Calculated properties

compound, symmetry, case, functional, remark, result
YPdAg4, F-43m, -, PBEsol, without LO-TO splitting, ω_max(Γ) 283 cm^-1
ScGaBi2S6, Pm, -, r²SCAN, -, average volume per atom 25.1 A^3/atom
cubic AuIn2, Fm-3m, +1% (110) biaxial strain, LDA, -, electronic DOS in a window of about ±0.2 eV centered on the Fermi energy 0.337 states/eV per atom; mean Fermi velocity ⟨vF⟩ 11.86 10⁵ m/s; ΔE vs. the undeformed cell 1.058 meV/atom; half-trace of the in-plane stress tensor (compression negative) 0.959 GPa
trigonal VTi2SiC4, P3m1, -1.5% uniaxial deformation along [11-20], GFN1-xTB (tight binding), -, lowest Γ-point phonon frequency excluding acoustic modes (imaginary reported as negative) 73.26 cm^-1
trigonal TaZr2Se6, P-3m1, -, r2SCAN+D3(BJ), without LO-TO splitting, ω_max(Γ) 280 cm^-1
monoclinic LaAlPAs, Cm, -, HISS+SOC, -, calculated lowest direct bandgap 0.897 eV
rhombohedral ZrNb2C2, R-3m, -, HSE06, doubtful: it includes the strain energy of another functional's geometry, E_form -0.81 eV atom⁻¹
rhombohedral Li2CuRh3S6, R-3, -, r²SCAN, -, harmonic mean of the directional hole effective masses 1.154 m0; max. Γ phonon freq. (computed cell) 366.9 cm^-1
trigonal Ta2PtAl3, P3m1, -, EAM (force field), doubtful: it relaxed to a cell whose proportions differ from the given one's by over 8%, average volume per atom 16.5 A^3/atom
Mg2AsN3, Cmc21, on the lattice of Mg2SbN3, HSE06, -, calculated lowest direct bandgap 3.380 eV
rhombohedral LuNiF6, R-3, -, PBEsol, -, magnetization M 0.12 Bohr magnetons per atom
hexagonal Na3Sr3AsSb2, P-62m, -, PBEsol, -, elastic Debye temperature θD 259.5 K